DFT results

crystal	space group	functional	result
monoclinic K6OS6Si2	No. 14	r2SCAN+rVV10	mean Bader basin volume (K) 21.8 Å³; mean Bader basin volume (Si) 4.8 Å³; mean Bader basin volume (O) 16.3 Å³; mean Bader basin volume (S) 37.9 Å³
orthorhombic N3PV	No. 38	r²SCAN	mean Bader basin volume (V) 8.2 Å³; mean Bader basin volume (P) 3.5 Å³; mean Bader basin volume (N) 15.9 Å³
tetragonal AgAuPd	No. 107	r²SCAN	mean Bader basin volume (Pd) 15.9 Å³; mean Bader basin volume (Ag) 15.6 Å³; mean Bader basin volume (Au) 17.9 Å³
tetragonal Ir4Sn3Sr2Zn	No. 115	r²SCAN	mean Bader basin volume (Sr) 18.2 Å³; mean Bader basin volume (Ir) 26.0 Å³; mean Bader basin volume (Zn) 14.6 Å³; mean Bader basin volume (Sn) 19.7 Å³
trigonal Br3FK9O2	No. 164	r2SCAN+rVV10	mean Bader basin volume (K) 23.4 Å³; mean Bader basin volume (O) 21.0 Å³; mean Bader basin volume (Br) 52.4 Å³; mean Bader basin volume (F) 18.5 Å³
monoclinic Ag4Ba3	No. 12	r²SCAN	mean Bader basin volume (Ba) 32.4 Å³; mean Bader basin volume (Ag) 34.6 Å³
Sr2PtO4	Pbam	r²SCAN	mean Bader basin volume (Sr) 16.5 Å³; mean Bader basin volume (Pt) 14.1 Å³; mean Bader basin volume (O) 13.2 Å³
tetragonal AlCHfTi2	No. 123	r²SCAN	mean Bader basin volume (Hf) 15.7 Å³; mean Bader basin volume (Ti) 11.6 Å³; mean Bader basin volume (Al) 24.8 Å³; mean Bader basin volume (C) 14.1 Å³